{"compound": "SnCl₃Br", "space_group": "Pmn2₁", "system": "external pressure of 4.5 GPa", "method": "HSE06+D3", "maximum first-shell Cl–neighbour separation r_max [angstrom]": 2.280, "volumetric change [%]": -29.43}